With DD-PBE0 on HSE06 geometries, we obtain for a vacant Ga site complexed with a S substitutional on N in GaN (charge -1, spin 1/2, about C1 symmetry, nucleus: Ga with 4 N at 1.94 to 1.95 Å, 4.73 Å from the atom with the most spin) (remark: the isotropic part lacks core polarization) an isotropic ⁶⁹Ga hyperfine coupling a of 5.68 MHz and an axial ⁶⁹Ga hyperfine coupling b (A∥ = a + 2b) of 2.11 MHz.